DFT-r2SCAN run on rhombohedral Ho6Ni13Ga3C (R-3m), without spin polarization finished: ΔEf = -0.53 eV/atom
DFT-r2SCAN run on orthorhombic Na3CuGeSi3 (Pmn21) finished: ΔEf = -0.08 eV/atom
DFT-r2SCAN run on triclinic Pd3Pt5Au4 (P-1) finished: ΔEf = -0.03 eV/atom
r²SCAN+rVV10 run on monoclinic RbSbS3 (P21) finished: ΔEf = -0.66 eV/atom
DFT (LDA) run on trigonal RhCu3H (P3m1) finished: ΔEf = -0.03 eV/atom
DFT-r2SCAN run on orthorhombic Sr3NiCu2 (Cmcm) finished: ΔEf = -0.05 eV/atom
DFT-r2SCAN run on rhombohedral Nb2TlC (R-3m) finished: ΔEf = -0.35 eV/atom
r²SCAN+rVV10 run on orthorhombic ordered Cd0.8Zn0.2O (Cmc21) finished: ΔEf = -1.34 eV/atom
DFT-r2SCAN run on hexagonal Zr5Si3N (P63/mcm) finished: ΔEf = -1.17 eV/atom
r²SCANh run on triclinic Mg11BeSnSi11As24 (P1) finished: ΔEf = -0.41 eV/atom
DFT-r2SCAN run on TiW4C5 (P63/mmc) finished: ΔEf = -0.35 eV/atom
DFT-r2SCAN run on monoclinic ErPd3Ge2 (C2/m) finished: ΔEf = -0.80 eV/atom
DFT-r2SCAN run on monoclinic ZnRhO3 (C2/m) finished: ΔEf = -1.13 eV/atom
DFT-PBEsol run on rhombohedral Zr5N6 (R-3m) finished: ΔEf = -1.66 eV/atom
DFT-r2SCAN run on L21 Ru2TiSi finished: ΔEf = -0.97 eV/atom
PBE0 run on monoclinic RbNa5Ba3O6 (P21/m) finished: ΔEf = -1.71 eV/atom
DFT-r2SCAN run on orthorhombic Zr4Si5Se (Cmcm) finished: ΔEf = -0.94 eV/atom
DFT-r2SCAN run on orthorhombic W8MnAl (Cmmm) finished: ΔEf = 0.01 eV/atom
DFT-HSE06 run on Zn2PBr (Pna21) finished: ΔEf = -0.58 eV/atom
DFT-r2SCAN run on hexagonal aluminum diboride (P6/mmm) finished: ΔEf = -0.05 eV/atom [experiment: formation enthalpy = -67 kJ/mol (hexagonal)]
r²SCAN+rVV10 run on tetragonal Ba2Zr6BCl17 (I4/m) finished: ΔEf = -2.32 eV/atom
DFT-PBEsol run on rhombohedral NaSr2Zr2Zn8 (R3m) finished: ΔEf = -0.23 eV/atom
DFT-r2SCAN run on rhombohedral GaIrO3 (R-3) finished: ΔEf = -1.23 eV/atom
DFT-r2SCAN run on tetragonal LiCuGa2S4 (I-42m) finished: ΔEf = -0.94 eV/atom